Calculated properties

the gas-phase oxidative addition PtCl2(CO)2 + HF → PtHCl2F(CO)2 was studied in transition-state theory with Eckart tunneling on CCSD(T)//ωB97X-D3(BJ) (remark: the same calculation in ωB97M-V missed its lab check on rates; a far lower saddle may exist; may be far slower at low pressure; its basis overbinds saddles with such heavy atoms, so the barrier is probably too low), where its log₁₀ of the rate coefficient in cm³ molecule⁻¹ s⁻¹ at 100 °C in the high-pressure limit equals -54.9, its log₁₀ of the rate coefficient in cm³ molecule⁻¹ s⁻¹ at 200 °C in the high-pressure limit equals -46.1, its log₁₀ of the rate coefficient in cm³ molecule⁻¹ s⁻¹ at 300 °C in the high-pressure limit equals -40.2 and its log₁₀ of the rate coefficient in cm³ molecule⁻¹ s⁻¹ at 400 °C in the high-pressure limit equals -36.1.

Within transition-state theory with Eckart tunneling on PW6B95-D3(BJ)//ωB97X-D3(BJ), the gas-phase oxidative addition Ru(CH3)Cp(CO) + H2O → RuH(CH3)Cp(OH)(CO) (remark: the same calculation in ωB97M-V missed its lab check on rates; may be far slower at low pressure) is found to have a log₁₀ of the rate coefficient in cm³ molecule⁻¹ s⁻¹ at 100 °C in the high-pressure limit of -21.1, a log₁₀ of the rate coefficient in cm³ molecule⁻¹ s⁻¹ at 200 °C in the high-pressure limit of -19.6, a log₁₀ of the rate coefficient in cm³ molecule⁻¹ s⁻¹ at 300 °C in the high-pressure limit of -18.6 and a log₁₀ of the rate coefficient in cm³ molecule⁻¹ s⁻¹ at 400 °C in the high-pressure limit of -17.9.